{"compound": "amorphous 50ZrO₂·30TiO₂·20BaO", "method": "r2SCAN with HSE06's shift", "remark": "a learned potential made the glass", "computed optical band gap Eg from the Tauc plot [eV]": 4.58, "refractive index at 633 nm": 2.105}
{"compound": "amorphous B50Si50 oxynitride with 5% N", "method": "r²SCAN", "remark": "a learned potential made the glass", "εs": 3.63}
{"compound": "amorphous La36Hf35Nb29 oxide", "method": "r²SCAN", "remark": "a learned potential made the glass", "εs": 21.4}
{"compound": "amorphous Ge₃₅Te₁₅S₅₀", "method": "r²SCAN", "remark": "a learned potential made the glass", "εs": 9.58}
{"compound": "amorphous Hf₀.₇Al₀.₂₅Si₀.₀₅O₀.₇₅N₀.₇₅", "method": "r²SCAN", "remark": "a learned potential made the glass", "εs": 20.0}
{"compound": "amorphous Ge₂₀Sb₅Te₂₅Se₅₀", "method": "r2SCAN with HSE06's shift", "remark": "a learned potential made the glass", "refractive index at 1550 nm": 2.980}
{"compound": "amorphous Si50B22P21Al7 oxide", "method": "r2SCAN+rVV10", "remark": "a learned potential made the glass", "mass density (ρ) [g/cc]": 2.282, "modulus of elasticity in tension [GPa]": 57.6, "mean cation coordination number": 3.84, "bond length averaged over all bonds [angstrom]": 1.565, "ΔE_form [eV per atom]": -2.73}
{"compound": "amorphous Ge₂₈As₂₂Sb₂₀Te₃₀", "method": "r2SCAN+rVV10", "remark": "a learned potential made the glass", "mass density (ρ) [g/cc]": 5.571, "modulus of elasticity in tension [GPa]": 31.4, "mean coordination number ⟨r⟩": 3.07, "bond length averaged over all bonds [angstrom]": 2.666, "ΔE_form [eV per atom]": 0.0825}